First-principles data

crystal	case	method	remark	step formation energy per period [meV]	step formation energy per length [meV/Å]
moly disilicide	[1-11] step on the (110) surface, C11b structure, unreconstructed, one layer high, from the vicinal (2 1 -1) surface with terraces 5.9 Å wide, lowest-energy edge termination in PBEsol at midway chemical potentials, whose least coordinated atom is Si with 5 neighbours, stoichiometric	RPBE on rescaled PBEsol geometries	the same calculation in r2SCAN+rVV10 missed its lab check	405	88.8